Ti4MoCu3 in P4/mmm, #123 / PBEsol (remark: doubtful) / near-Fermi-level density of states (DOS, window half-width ≈ 0.2 eV) 1.030 states/eV per atom
CaAg2GaGe in I4mm, on the lattice of SrAg2GaGe / r2SCAN+SOC / near-Fermi-level density of states (DOS, window half-width ≈ 0.2 eV) 0.381 states/eV per atom
D019 Ti3Sn in P63/mmc / PBEsol / near-Fermi-level density of states (DOS, window half-width ≈ 0.2 eV) 1.073 states/eV per atom
TiRu2 in Cmmm, #65 / rVV10 / near-Fermi-level density of states (DOS, window half-width ≈ 0.2 eV) 1.173 states/eV per atom